When B2 NiAl (Pm-3m) (compare: elements) is calculated with BEEF-vdW, the BEEF-vdW formation energy is -0.659 eV/atom and the standard deviation σ_BEEF of the formation energy E_f is 0.062 eV/atom. As measured, it has a formation enthalpy of -28.1 kcal/mol, or -0.609 eV/atom (298 K). When orthorhombic Mn₇PoO₁₂ (Pmm2) is calculated with DFT (r2SCAN), the volume is 10.6 Å3/atom. We ran r2SCAN+U+rVV10 on rhombohedral FeCa₄O₅ (R-3m) and found that its largest atom-resolved magnetic moment is 3.53 μB, its saturation magnetization is 0.00 T and its FM stabilisation energy against the most favourable competing order is -13 meV per magnetic atom. We ran hybrid DFT (HSE06) on NaMgBO3 (C2/c) and found that its computed band gap Eg is 5.54 eV. We ran PET-OMat, harmonic, on a structure that the potential relaxed and DFT didn't on monoclinic TaNF (C2/m) and found that its wavenumber of the lowest-lying q = 0 optical phonon computed with an ML potential (negative for an unstable mode) is 17 1/cm, its maximum phonon frequency at Γ from a machine-learned interatomic potential (no NAC) is 735 1/cm, its minimum phonon frequency over cell-doubling q-points with a machine-learned interatomic potential (negative values denote imaginary frequencies) is -26 1/cm, its most negative phonon frequency (MLIP, 0 if no imaginary modes) is -26 1/cm and its MLIP maximum phonon frequency is 737 1/cm. When hexagonal GdHS (P-6m2) is calculated with DFT-PBE, the total magnetic moment per atom is 0.00 μB per atom. We ran DFT (r2SCAN) on tetragonal InPt₅As (P4/mmm) and found that its crystallographic density Dx is 16.84 g/cm^3, its energy relative to the most stable decomposition products is -9 meV/atom, its energy of cohesion is 5.21 eV/atom and its electronic DOS g(EF) is 0.14 per eV per atom. We ran hybrid DFT (HSE06) on tetragonal Sn₃Li₇Te₃I₇ (P4/mmm) and found that its computed band gap Eg is 0.51 eV. When cubic Mn₃Sb is calculated with DFT-PBE, the largest atom-resolved magnetic moment is 3.04 μB, the saturation magnetization is 0.41 T, the abs(P(EF)) is 10 % and the FM stabilisation energy against the most favourable competing order is -2 meV per magnetic atom. We ran DFT (r2SCAN) on Pa2MnSi4 (Amm2) and found that its crystallographic density Dx is 8.23 g/cm^3, its energy of cohesion is 5.41 eV/atom and its electronic DOS g(EF) is 0.568 per eV per atom. When trigonal cadmium perrhenate (CdRe₂O₈) (P-3m1) is calculated with r2SCANh, the computed band gap Eg is 5.67 eV. We ran r2SCAN+U+rVV10 on orthorhombic V₂LiO₅ (Cmc2₁) and found that its crystallographic density Dx is 3.18 g/cm^3 and its energy relative to the most stable decomposition products is 56 meV/atom. When monoclinic zirconium(IV) nitride (Zr₃N₄) (C2/m) is calculated with DFT-PBE, the ΔHf is -1.50 eV/atom. When orthorhombic YTeI (Pmmn) is calculated with r2SCAN+D4, the ΔE for I(s) release is 1.72 eV/atom. When hexagonal PtYAs (P6₃/mmc) is calculated with r2SCANh, the ΔHf is -1.45 eV/atom. When trigonal VPd₃Hg₂S₆ (P-3m1) is calculated with DFT (r2SCAN), the crystallographic density Dx is 7.05 g/cm^3, the energy relative to the most stable decomposition products is 40 meV/atom, the energy of cohesion is 3.48 eV/atom and the electronic DOS g(EF) is 0.25 per eV per atom.